| formula | space group | system | theory | remark | result |
|---|---|---|---|---|---|
| BaCaAg$_2$As$_2$ (barium calcium silver arsenide) | P-3m1 | ε$_{biax}$ = +2% in the (11-20) plane | PBEsol | - | E$_{strain}$ 5.693 meV per atom; average in-plane stress (tensile positive) 1.920 GPa |
| CuAu-type CuInS$_2$ | - | +1% biaxial strain in (001), no Poisson relaxation | PET-MAD-S 1.6+D3(BJ) (machine-learned potential) | - | E$_{strain}$ 2.062 meV per atom; average in-plane stress (tensile positive) 1.545 GPa |
| SrOs2O6 | P-31m | +1% biaxial strain in the (0001) plane | r²SCANh | - | E$_{strain}$ 2.438 meV per atom; average in-plane stress (tensile positive) 2.891 GPa |
| CdI2-type SiS$_2$ | - | under uniaxial strain of -0.5% in the [11-20] direction | PET-OMat-S+D3(BJ) (machine-learned potential) | - | E$_{strain}$ 0.252 meV per atom; uniaxial normal stress (compression negative) -0.895 GPa |
| rhombohedral BaTiO3 | R3m | +2.4% biaxial strain in the (0001) plane, other dimensions held | PBEsol+U | doubtful | E$_{strain}$ 17.07 meV per atom; average in-plane stress (tensile positive) 8.619 GPa |
| Be2Mg2Se3Te | R3m | +1% uniaxial strain along [1-100] | MACE-MPA-0 (machine-learned potential) | - | E$_{strain}$ 0.403 meV per atom; uniaxial normal stress (compression negative) 0.550 GPa |
| Ga3 In1 P2 Sb2 | P-4m2 | ε$_{biax}$ = -3% in the (001) plane | r2SCAN | - | E$_{strain}$ 15.95 meV per atom; average in-plane stress (tensile positive) -3.437 GPa |
| MgCd$_2$HgS$_4$ (magnesium cadmium mercury sulfide) | I-42m | ε$_{biax}$ = -1% in the (001) plane | PBEsol | - | E$_{strain}$ 0.725 meV per atom; average in-plane stress (tensile positive) -0.482 GPa |
| WAlO4 | C2/m | +3% shear strain between [100] and [010] | PBEsol | - | E$_{strain}$ 4.047 meV per atom; shear stress component 4.359 GPa |
| Ag2PbBr4 | C2/m | +0.75% biaxial strain in the (010) plane | r2SCAN | doubtful: it relaxed to a cell whose proportions differ from the given one's by over 8% | E$_{strain}$ 0.301 meV per atom; average in-plane stress (tensile positive) 0.199 GPa |
| CaB2SiO6 | R-3 | +2% biaxial strain in the (11-20) plane | MACE-MPA-0 (machine-learned potential) | - | E$_{strain}$ 6.718 meV per atom; average in-plane stress (tensile positive) 5.381 GPa |
| Al1 B1 N2 | P3m1 | ε$_{biax}$ = -1% in the (0001) plane | LDA | - | E$_{strain}$ 3.013 meV per atom; average in-plane stress (tensile positive) -6.170 GPa |
| KGaSe$_2$ (potassium gallium selenide) | C2/c | ε$_{biax}$ = +0.8% in the (001) plane | PET-OMAD-S (machine-learned potential) | - | E$_{strain}$ 0.278 meV per atom; average in-plane stress (tensile positive) 0.192 GPa |
| ordered AlAs$_{0.8}$Sb$_{0.2}$ | I-4m2 | under uniaxial strain of -1% in the [001] direction | GFN1-xTB (tight binding) | - | E$_{strain}$ 0.307 meV per atom; uniaxial normal stress (compression negative) -0.421 GPa |
| Al1 P1 Si1 | P3m1 | under uniaxial strain of -1.5% in the [0001] direction | r2SCAN | - | E$_{strain}$ 2.541 meV per atom; uniaxial normal stress (compression negative) -2.637 GPa |
| KNbO3 | P4mm | -1.5% uniaxial strain along [001] | PET-MAD-S 1.6 (machine-learned potential) | - | E$_{strain}$ 0.827 meV per atom; uniaxial normal stress (compression negative) -1.404 GPa |
| MgBi$_2$HfO$_6$ (magnesium bismuth hafnium oxide) | R3 | shear strain of +4.5% between the [11-20] and [0001] directions | SevenNet-0 (machine-learned potential) | - | E$_{strain}$ 3.321 meV per atom; shear stress component 1.703 GPa |
| B20 NiSi | - | ε$_{biax}$ = -1% in the (001) plane | MACE-MPA-0 (machine-learned potential) | - | E$_{strain}$ 1.841 meV per atom; average in-plane stress (tensile positive) -2.643 GPa |
| HfZrTa$_2$Ge$_2$ (hafnium zirconium tantalum germanide) | I4mm | +1% [110] uniaxial strain, lateral dimensions fixed | MACE-MPA-0 (machine-learned potential) | - | E$_{strain}$ 1.892 meV per atom; uniaxial normal stress (compression negative) 3.202 GPa |
| Cd2Ge2AsP3 | C2 | -1% uniaxial strain along [100] | PET-OMat-S (machine-learned potential) | - | E$_{strain}$ 0.536 meV per atom; uniaxial normal stress (compression negative) -0.715 GPa |
| wurtzite MgSe | - | +1.5% [11-20] uniaxial strain, lateral dimensions fixed | SevenNet-0+D3(BJ) (machine-learned potential) | - | E$_{strain}$ 1.305 meV per atom; uniaxial normal stress (compression negative) 1.086 GPa |
| In$_7$Sn$_2$ intermetallic | P-31m | ε$_{biax}$ = +0.8% in the (11-20) plane | OFR2 | - | E$_{strain}$ 0.663 meV per atom; average in-plane stress (tensile positive) 0.576 GPa |
| Ge4C | R3m | +1% biaxial strain in the (0001) plane | HSE12 | - | E$_{strain}$ 2.392 meV per atom; average in-plane stress (tensile positive) 2.063 GPa |
| As4 Cd1 Si2 Zn1 | I-4 | +2% biaxial strain in (100), no Poisson relaxation | r2SCAN | - | E$_{strain}$ 8.815 meV per atom; average in-plane stress (tensile positive) 2.973 GPa |
| As4 Ge1 Hg2 Si1 | I-4 | under uniaxial strain of -1% in the [001] direction | PBEsol | - | E$_{strain}$ 0.365 meV per atom; uniaxial normal stress (compression negative) -0.472 GPa |
| ordered In$_{0.25}$Al$_{0.75}$N | Amm2 | under uniaxial strain of -1.6% in the [100] direction | PET-OMat-S (machine-learned potential) | - | E$_{strain}$ 2.577 meV per atom; uniaxial normal stress (compression negative) -4.358 GPa |
| ordered Ba$_{0.75}$Ca$_{0.25}$Se | P4/mmm | under uniaxial strain of -1.5% in the [110] direction | r2SCAN | - | E$_{strain}$ 2.252 meV per atom; uniaxial normal stress (compression negative) -1.439 GPa |
| perovskite KZnF$_3$ | - | ε$_{biax}$ = +3% in the (001) plane | PBEsol | - | E$_{strain}$ 8.897 meV per atom; average in-plane stress (tensile positive) 3.834 GPa |
| As1 Ga1 In1 P1 | P-4m2 | under uniaxial strain of -1.5% in the [001] direction | GFN1-xTB (tight binding) | - | E$_{strain}$ 0.860 meV per atom; uniaxial normal stress (compression negative) -0.737 GPa |
| hexagonal La3CuSnSe7 | P6_3 | -3% axial strain in the [11-20] direction | PBEsol | - | E$_{strain}$ 5.242 meV per atom; uniaxial normal stress (compression negative) -2.146 GPa |
| LaMoN3 | Pmc21 | +1.6% uniaxial strain along [010] | PBEsol | - | E$_{strain}$ 2.117 meV per atom; uniaxial normal stress (compression negative) 3.127 GPa |
| As2 In5 P2 Sb1 | Cm | under uniaxial strain of -0.8% in the [100] direction | PBEsol | - | E$_{strain}$ 0.485 meV per atom; uniaxial normal stress (compression negative) -0.688 GPa |